Simulation summary

Crystal, Symmetry, Case, Functional, Remark, Highest optical phonon frequency at Γ [1/cm]
silver mercury zirconium telluride (Ag₂HgZrTe₄), I4̄2m, -, r²SCAN, without LO-TO splitting, 215
ScPb intermetallic, Cmcm, -, LDA, without LO-TO splitting, 215
HfPdCuSn intermetallic, F4̄3m, -, LDA, without LO-TO splitting, 166
Ga2AlInAs3Sb, Cm, -, r²SCAN, without LO-TO splitting, 355
VAsO₅, P4/nmm, -, PET-OMat-S+D3(BJ) (machine-learned potential), without LO-TO splitting, 983
Ca4SeSF4, C2/m, -, PBEsol, without LO-TO splitting, 319
Pt₉Al₂Sn intermetallic, P3̄m1, -, HSE06, without LO-TO splitting, 232
Cu2MgSiSeTe3, Cm, -, SevenNet-l3i5 (machine-learned potential), without LO-TO splitting, 340
L12 TaIr₃, Pm3̄m, at 6 GPa, LDA, without LO-TO splitting, 188
Be2STe, I-42d, +1.2% biaxial strain in the (001) plane, PBEsol, without LO-TO splitting, 584
NbAgIn2, P4/mmm, -, HSE06, without LO-TO splitting, 197
Sn6SiC, P3m1, "+1.5% biaxial strain in the (0001) plane, other dimensions held", GFN1-xTB (tight binding), without LO-TO splitting, 543